Simulation summary

NaLiPt₂Al₂ (#164) was studied in r2SCAN+rVV10, where its magnetization M equals 0.00 μB/atom.
Sc₂ZrNi₂ (#148) was studied in DFT-r2SCAN, where its magnetization M equals 0.00 μB/atom.
LiNbO3-type MgTiO3 (R3c) was studied in DFT-r2SCAN, where its magnetization M equals 0.00 μB/atom.
Li₁₂Te₅I₂ (#166) was studied in r2SCAN+rVV10, where its magnetization M equals 0.00 μB/atom.